Calculated properties

At the DFT (r2SCAN) level, Zr2AlN (P63/mmc) shows a density of states within about 0.4 eV of the Fermi level of 0.363 states/eV per atom.
At the DFT (LDA) level, Mo1 S2 Ta1 Te2 (P-6m2, no. 187) shows a density of states within about 0.4 eV of the Fermi level of 0.490 states/eV per atom.
At the DFT (LDA) level, a neutral Ta-on-Nb antisite (Ta_{Nb}) in C3 Nb1 Ta1 W1 (I4mm, no. 107) (calculated in a cell of 30 atoms) shows a density of states within about 0.4 eV of the Fermi level of 0.352 states/eV per atom.
According to DFT (r2SCAN), an In substitutional on Sn (In_{Sn}) in C1 Ge3 Si3 Sn1 (Pmm2, no. 25) (1 out of 4) has a density of states within about 0.4 eV of the Fermi level of 0.128 states/eV per atom.
At the DFT (r2SCAN) level, C3 Ge1 Pb4 (P-4m2, no. 115) (remark: doubtful: the average over energy may be far from the value at the Fermi level itself, and can even change the other way) shows a density of states within about 0.4 eV of the Fermi level of 0.206 states/eV per atom.
According to DFT (LDA), a neutral Mo vacancy defect (Vac_{Mo}) (site 1 of 3) in Mo3 P5 Ta1 W1 (P3m1, no. 156) (calculated in a cell of 30 atoms) has a density of states within about 0.4 eV of the Fermi level of 0.371 states/eV per atom.
According to DFT (r2SCAN), Ag1 Li2 P1 (P6₃/mmc, no. 194) has a density of states within about 0.4 eV of the Fermi level of 0.053 states/eV per atom.
According to DFT (PBE), a S substitutional on Se (S_{Se}) in pyrite-type PdSe₂ (1 out of 16) has a density of states within about 0.4 eV of the Fermi level of 0.578 states/eV per atom.